DFT results

the reaction of HF with the gallium silicate model compound Ga(OH)2(H2O)-OSi(OH)3 to break the Ga–O bond under aqueous conditions (extra explicit waters: 3, etchant: 1 M, path: new group binds to the metal first) was studied in ωB97M-V/SMD//B3LYP-D4 (remark: this method missed its lab check; includes the metal's uptake of water; the metal may hold too few waters; forms with a further bridge, which can be much lower, were left out), where its E_elec(RC) rel. to isolated reactants equals -80.2 kJ mol⁻¹, its Eel(TS1, Ga-F formation) − Eel(separated reactants) equals -61.5 kJ mol⁻¹, its ΔEel(INT1, bond intact, new non-aqua ligand on the metal) vs. separated reactants equals -102.4 kJ mol⁻¹, its electronic energy of TS2 (H transfer) relative to the separated reactants equals -68.5 kJ mol⁻¹, its ΔE_elec (separated reactants → Int2, bond intact, new metal-bound group other than H2O) equals -78.7 kJ mol⁻¹ and its third-step (Ga–O bond scission) transition-state electronic energy relative to the reactants at infinite separation equals -70.1 kJ mol⁻¹.
Within ωB97M-V/SMD//B3LYP-D4, the aqueous cleavage of the Si-Sb bond of Si(OH)3-SbH2 (a cluster model of antimony-doped silicon) by water (3 further explicit waters, in pure water, associative path) (remark: this method missed its lab check) is found to have an E_elec(RC) rel. to isolated reactants of -40.4 kJ mol⁻¹, an Eel(TS1, Si-O formation) − Eel(separated reactants) of 0.2 kJ mol⁻¹, a relative electronic energy of the first intermediate (adduct, separated reactants = 0) of -1.0 kJ mol⁻¹, an electronic energy ΔEel of the second TS (H transfer with rupture of the Si–Sb bond) referenced to the infinitely separated reactants of 11.2 kJ mol⁻¹, an electronic energy of the post-cleavage intermediate Int2 (new ligand on the central atom) relative to the separated-reactant asymptote of -22.0 kJ mol⁻¹ and an electronic energy ΔE of the third TS (transfer of H) measured from the isolated reactants of -10.2 kJ mol⁻¹.
Within ωB97M-V/SMD//B3LYP-D4, the reaction of the F⁻ anion with Si(GeH3)3–OH (model compound for SiGe) that cleaves the Si–O linkage in water (microsolvated by 3 extra waters, 1 mol/L etchant, associative route) (remark: this method missed its lab check) is found to have an E_elec(RC) rel. to isolated reactants of -49.7 kJ mol⁻¹, an Eel(TS1, Si-F formation) − Eel(separated reactants) of -29.5 kJ mol⁻¹, an electronic energy of the intermediate (IM, adduct) relative to the separated-reactant asymptote of -41.8 kJ mol⁻¹, an electronic energy of the second transition state (Si–O bond breaking with 2 hydrogen transfers) with respect to the isolated reactants of 23.7 kJ mol⁻¹ and an electronic energy ΔE of the product complex referenced to the free reactants of 13.3 kJ mol⁻¹.
Sn-O bond breaking by OH⁻(aq) in SnO modeled as a Sn(OH)-OSnOH cluster (explicit solvation by 3 extra waters, 1 molar etchant, hydrolytic mechanism) was studied in ωB97M-V/SMD//B3LYP-D4 (remark: this method missed its lab check; includes the metal's uptake of water; the metal may hold too few waters; forms with a further bridge, which can be much lower, were left out), where its E_elec(RC) rel. to isolated reactants equals -181.0 kJ mol⁻¹ and its electronic energy ΔE of the product complex referenced to the free reactants equals -161.3 kJ mol⁻¹.
Sc–N bond cleavage in ScCl2(H2O)-NHSc(OH)2(H2O) (a cluster model of ScN) by HCl in aqueous solution (1 M pre-complexed etchant, +3 explicit H2O, new metal-ligand bond forms first) was studied in ωB97M-V/SMD//B3LYP-D4 (remark: this method missed its lab check; includes the metal's uptake of water; the metal may hold too few waters; forms with a further bridge, which can be much lower, were left out), where its E_elec(RC) rel. to isolated reactants equals -207.4 kJ mol⁻¹, its Eel(TS1, Sc-Cl formation) − Eel(separated reactants) equals -182.0 kJ mol⁻¹, its INT electronic energy vs. separated reactants (non-water ligand added to metal, target bond unbroken) equals -217.9 kJ mol⁻¹, its electronic energy ΔEel of the second TS (H transfer with rupture of the Sc–N bond) referenced to the infinitely separated reactants equals -139.6 kJ mol⁻¹ and its electronic energy ΔE of the product complex referenced to the free reactants equals -250.6 kJ mol⁻¹.
Si–Si bond scission by OH⁻ in water for the silicon model cluster SiH(SiH3)2–SiH3 (microsolvated by 4 extra waters, 1 mol/L etchant, associative route) was studied in ωB97M-V/SMD//B3LYP-D4 (remark: this method missed its lab check), where its E_elec(RC) rel. to isolated reactants equals -25.6 kJ mol⁻¹, its Eel(TS1, Si-O formation) − Eel(separated reactants) equals -17.5 kJ mol⁻¹, its relative electronic energy of the first intermediate (adduct, separated reactants = 0) equals -26.2 kJ mol⁻¹, its TS2 electronic energy referenced to the free reactants (Si-Si bond-breaking step) equals -1.5 kJ mol⁻¹, its electronic energy of the post-cleavage intermediate Int2 (new ligand on the central atom) relative to the separated-reactant asymptote equals -6.3 kJ mol⁻¹ and its electronic energy ΔE of the third TS (transfer of H) measured from the isolated reactants equals 0.6 kJ mol⁻¹.
Within ωB97M-V/SMD//B3LYP-D4, Si nitride Si-N bond cleavage by HF2⁻ (Si(NH2)3-NH2 cluster, aqueous phase) (1 extra explicit H2O, 1 M etchant, associative mechanism) (remark: this method missed its lab check; with so few waters the separated reactants lie too high, so the etchant seems too reactive) is found to have an E_elec(RC) rel. to isolated reactants of -27.8 kJ mol⁻¹, an Eel(TS1, Si-F formation) − Eel(separated reactants) of -11.9 kJ mol⁻¹, an electronic energy of the intermediate (IM, adduct) relative to the separated-reactant asymptote of -81.2 kJ mol⁻¹, an electronic energy change from the isolated reactants to transition state 2 (Si-N bond dissociation) of -51.2 kJ mol⁻¹ and an electronic energy ΔE of the product complex referenced to the free reactants of -108.5 kJ mol⁻¹.
Within ωB97M-V/SMD//B3LYP-D4, the aqueous cleavage of the Si-O bond of Si(C(CH3)3)(CH3)2-OSiH3 (a cluster model of a silylated oxide or low-k film) by F⁻ (3 further explicit waters, etchant at 1 mol/L, associative path) (remark: this method missed its lab check) is found to have an E_elec(RC) rel. to isolated reactants of -30.3 kJ mol⁻¹, an Eel(TS1, Si-F formation) − Eel(separated reactants) of 34.2 kJ mol⁻¹, an electronic energy of the intermediate (IM, adduct) relative to the separated-reactant asymptote of 18.6 kJ mol⁻¹, an electronic energy change from the isolated reactants to transition state 2 (Si-O bond dissociation) of 27.2 kJ mol⁻¹ and an electronic energy ΔE of the product complex referenced to the free reactants of -4.2 kJ mol⁻¹.
Within ωB97M-V/SMD//B3LYP-D4, the aqueous cleavage of the Sn-O bond of Sn(OH)3-OSn(OH)3 (a cluster model of SnO2) by acid hydrolysis with H3O⁺ (6 further explicit waters, etchant at 1 mol/L, hydrolysis) (remark: this method missed its lab check; includes the metal's uptake of water; the metal may hold too few waters; forms with a further bridge, which can be much lower, were left out) is found to have an E_elec(RC) rel. to isolated reactants of -219.8 kJ mol⁻¹, an electronic energy of the transition state relative to the separated reactants (Sn-O breaks and 2 H transfers) of -152.6 kJ/mol and an electronic energy ΔE of the product complex referenced to the free reactants of -179.7 kJ mol⁻¹.
Within ωB97M-V/SMD//B3LYP-D4, the aqueous cleavage of the Mo-O bond of MoO2(OH)-OMoO2OH (a cluster model of MoO3) by HBr (3 further explicit waters, etchant at 1 mol/L, its parts already together, a path on which the metal first binds the new group) (remark: this method missed its lab check; includes the metal's uptake of water; the metal may hold too few waters; forms with a further bridge, which can be much lower, were left out) is found to have an E_elec(RC) rel. to isolated reactants of -77.4 kJ mol⁻¹, an INT electronic energy vs. separated reactants (non-water ligand added to metal, target bond unbroken) of -75.2 kJ mol⁻¹ and an electronic energy ΔE of the product complex referenced to the free reactants of -60.7 kJ mol⁻¹.
the aqueous cleavage of the Si-Si bond of SiH(OSiH3)(SiH3)-SiH3 (a cluster model of silicon's native oxide) by HF2⁻ with NH4⁺ (3 additional explicit water molecules, 1 M preassociated etchant, associative pathway) was studied in ωB97M-V/SMD//B3LYP-D4 (remark: this method missed its lab check), where its E_elec(RC) rel. to isolated reactants equals -26.6 kJ mol⁻¹, its ΔE_elec of TS1 (Si–F formation, 2 H transfers) vs. separated reactants equals -2.0 kJ mol⁻¹, its relative electronic energy of the first intermediate (adduct, separated reactants = 0) equals -23.5 kJ mol⁻¹, its TS2 electronic energy referenced to the free reactants (Si-Si bond-breaking step) equals 20.7 kJ mol⁻¹, its electronic energy of the post-cleavage intermediate Int2 (new ligand on the central atom) relative to the separated-reactant asymptote equals 15.9 kJ mol⁻¹ and its electronic energy of the third transition state relative to the separated reactants (Si-F forms and 3 H transfers) equals 29.4 kJ/mol.
Within ωB97M-V/SMD//B3LYP-D4, the aqueous cleavage of the Si-Si bond of SiH-Si at a corner of a ten-atom cage cut from silicon and capped with H, as on a (111) face (a cluster model of silicon) by acid hydrolysis with H3O⁺ (3 further explicit waters, etchant at 1 mol/L, direct path with no adduct) (remark: this method missed its lab check; probably too high, as the hydronium must stay beside the bond) is found to have an E_elec(RC) rel. to isolated reactants of -26.6 kJ mol⁻¹, an electronic energy of the transition state relative to the separated reactants (Si-O forms, Si-Si breaks and H transfer) of 147.5 kJ/mol and an electronic energy ΔE of the product complex referenced to the free reactants of -51.5 kJ mol⁻¹.